Computed values

compound	symmetry	system	method	remark	result
In3Sn	Pm-3m	-	DFT-LDA	-	volume 25.0 Å^3/atom
Zn5S3Te2	C2	uniaxial strain ∥ [010]: +1.5%	hybrid DFT (HSE06)	-	calculated E_g (direct) 2.430 eV; energy relative to the unstrained structure 0.852 meV/atom; uniaxial normal stress (compression negative) 0.796 GPa
MgIn2Se4	I-4	-	DFT (r2SCAN)	-	volume 28.9 Å^3/atom
SrPtGe3	I4mm	-	DFT (PBEsol)	-	phonon-limited basal-plane resistivity at room temperature 17.81 μΩ cm; ρ_c (phonon-limited, 300 K) 25.78 μΩ cm; λ_ep 0.396; electron mean free path at room temperature 9.167 nm
GaAlAsSb	P3m1	biaxially strained by -2.4% in the (0001) plane	PET-OMat-S (machine-learned potential)	-	energy relative to the unstrained structure 12.84 meV/atom; average in-plane stress (tensile positive) -3.326 GPa
WCuSe2	P63mc	-	PET-OMat-S (machine-learned potential)	-	volume 18.2 Å^3/atom
RuIn3	P42/mnm	-	r2SCAN+D3(BJ)-ATM	-	volume 22.3 Å^3/atom
VTiTaC3	C2	-	hybrid DFT (HSE06)	-	electronic density of states near the Fermi level (within about 0.4 eV) 0.293 states/eV per atom
HfTiCoNi	Amm2	-	hybrid DFT (HSE06)	without LO-TO splitting	highest phonon wavenumber at q = 0 (without LO–TO splitting) 251 1/cm
La3In2	Immm	biaxially strained by -3.6% in the (010) plane	rMS-RPBEl	-	calculated band gap 0.00 eV
Ga2Al2PAs3	P3m1	-	DFT (r2SCAN)	without LO-TO splitting	highest phonon wavenumber at q = 0 (without LO–TO splitting) 431 1/cm
Cs2PdSe2	Immm	-	PET-OMat-S (machine-learned potential)	-	volume 33.5 Å^3/atom
NaMoTl2F6	Fm-3m	biaxially strained by +2% in the (111) plane	DFT (r2SCAN)	-	largest local magnetic moment (spin contribution) 1.971 μB; energy relative to the unstrained structure 2.582 meV/atom; average in-plane stress (tensile positive) 1.277 GPa
Ga2Se3	I41md	biaxially strained by +2.4% in the (001) plane	PBEsol+D3(BJ)	-	energy relative to the unstrained structure 6.780 meV/atom; average in-plane stress (tensile positive) 1.713 GPa
Ga2Al2AsSb3	P3m1	-	PET-OMat-S (machine-learned potential)	-	lowest zone-centre optic mode frequency (negative when imaginary) 38.90 1/cm
Z-phase TaCrN	-	-	DFT (r2SCAN)	-	electronic density of states near the Fermi level (within about 0.2 eV) 0.346 states/eV per atom
CsKCd2SPo2	Cm	biaxially strained by +2.4% in the (001) plane	hybrid DFT (HSE06)	-	d_max from S to its first coordination shell 2.532 Å; relative change in the (001) interplanar spacing -2.133 %
CIN	R3m	at 3 gigapascals	HSE06+D3	-	lowest zone-centre optic mode frequency (negative when imaginary) 171.6 1/cm
zincblende BeSe	-	at 5 gigapascals	PBEsol+D3(BJ)	-	static dielectric constant κ 7.4
In4Bi3N	P-43m	-	optPBE-vdW	doubtful: the cell and its end members may not have kept one structure	mixing enthalpy with respect to F-43m InN and F-43m InBi 188.5 meV/atom
Ir3Pt	P4/mmm	-	SevenNet-0 (machine-learned potential)	-	volume 15.0 Å^3/atom
HfTiSe2Te2	Pm	constrained to the HfZrSe2Te2 lattice	r2SCAN+D3(BJ)	-	lowest zone-centre optic mode frequency (negative when imaginary) 62.25 1/cm
Sc2Zr2Cu	I4/mmm	-	DFT (PBEsol)	-	volume 20.1 Å^3/atom
BiSbTe	C2/m	at 1 gigapascals	PBEsol+D3(BJ)	-	electronic density of states near the Fermi level (within about 0.2 eV) 0.189 states/eV per atom